monoclinic GaIn3SSe3 in Cm, +1% uniaxial deformation along [001] | r²SCAN+D3(BJ) | lattice constant a 16.69 Å | lattice constant b 3.901 Å | lattice constant c 6.856 Å | density 5.128 g/cm³ | mean distance to the nearest neighbour 2.533 Å | shortest distance from Se to its first shell of neighbours 2.462 Å
zinc-blende ZnSe in F-43m, +0.75% uniaxial strain along [110] | DD-RSH-CAM | computed band gap 2.95 eV; vs experiment: unstrained ZnSe (cubic, F-43m): band gap 2.8 eV
CsRb3K2As2 in P3m1, at 1 GPa | HISS | volume 39.0 Å³/atom
rhombohedral KP3Zn4 in R-3m | BLYP (remark: doubtful: it includes the strain energy of another functional's geometry) | energy of formation -0.34 eV/atom
MoRhCu2 in P4/mmm | DFT-PBEsol | volume 13.0 Å³/atom
tetragonal RuTi2W2 in I4/mmm | DFT-HSE06 | energy of formation -0.43 eV/atom
tetragonal AlRuW in I4mm | DFT-r2SCAN | resistivity times mean free path, ρλ (in the basal plane) 13.07 10⁻¹⁶ Ω m² | resistivity times mean free path, ρλ (along c) 10.59 10⁻¹⁶ Ω m²
cubic ordered Sc0.75In0.25N in Pm-3m, at 6 GPa | DFT-r2SCAN (remark: without LO-TO splitting) | top optical phonon 565 cm-1
tetragonal CaN4Si2Zn in I-4 | DFT-PBEsol | elastic constant C33 151.8 GPa | elastic constant C44 126.0 GPa | Poisson's ratio (Hill average) 0.300 | longitudinal speed of sound in a polycrystal 8.046 km/s | transverse speed of sound in a polycrystal 4.303 km/s | elastic Debye temperature 639.6 K
Ga4InAl2N7 in R3m | PET-MAD-S 1.6 (machine-learned potential) | lowest optical phonon at the zone centre (negative if imaginary) 74.20 cm⁻¹ | mean lattice thermal conductivity at 300 K 6.053 W/(m K) | lattice thermal conductivity across the c axis at 300 K 6.288 W/(m K) | lattice thermal conductivity along the c axis at 300 K 5.582 W/(m K) | mean lattice thermal conductivity at 300 K with a single isotope of each element 6.069 W/(m K)
orthorhombic Ca2PdSi in Amm2 | DFT-r2SCAN | density 3.590 g/cm³ | mean distance to the nearest neighbour 2.687 Å | lattice constant a 4.362 Å | lattice constant b 4.570 Å | lattice constant c 9.959 Å | mean distance from the Pd site to its 2 nearest neighbours 2.384 Å
tetragonal IrNiSi4 in P4/mmm | PET-OMat-S (machine-learned potential) (remark: without LO-TO splitting) | top optical phonon 424 cm-1